Within r2SCAN+rVV10 with HSE06 band edges, a potassium vacancy in KAgHfTe2Se (P21/m) (at the chemical potential limit most favorable to the defect) is found to have a formation energy at the VBM for charge state 0 of 0.26 eV and a formation energy at the VBM for charge state -1 of 0.29 eV.